Computed values

*HCOOH → *HCOO + *H over Ru(0001) was studied in RPBE//rev-vdW-DF2 (remark: not checked against measurements), where its reaction energy at infinite separation of the adsorbed species equals -0.86 eV. the surface step NH3* + Cl* → NH2* + HCl* on the (321) face of molybdenum was studied in rev-vdW-DF2 (remark: not checked against measurements), where its reaction energy at infinite separation of the adsorbed species equals 1.47 eV. the reaction RhO(Cp)* → RhO* + (Cp)* on Rh(111) was studied in optB88-vdW//rev-vdW-DF2 (remark: this method puts whole depositions too far uphill), where its reaction energy at infinite separation of the adsorbed species equals 0.15 eV. Within r2SCAN+rVV10, the reaction OMe* + SiMe3(NMe2) → NMe2* + SiMe3(OMe) (SiMe3(NMe2) = (dimethylamino)trimethylsilane) on OCH3-functionalized α-cristobalite SiO2(101) (4.9 groups nm⁻²) (1.63 nm² supercell) (remark: not checked against measurements) is found to have a ΔEr for forming the adsorbed products from the non-interacting reactants of -0.43 eV, an overall reaction energy, separated reactants to separated products of 0.02 eV and a desorption energy E_des of the gas-phase product of 0.46 eV. Within r2SCAN+rVV10//rev-vdW-DF2, the surface reaction CHOH(ads) → CH(ads) + OH(ads) on Mo/N-terminated β-Mo2N(001) (remark: not checked against measurements; the program warned about an electronic state) is found to have a reaction energy at infinite separation of the adsorbed species of -1.75 eV. Within RPBE//rev-vdW-DF2, the surface step Ir(C2H5)Cl2* + H* → IrCl2* + C2H6* on the (111) face of iridium (remark: this method puts whole depositions too far uphill; a bond is so stretched that an adsorbate may be little more than its pieces) is found to have a reaction energy at infinite separation of the adsorbed species of -0.37 eV.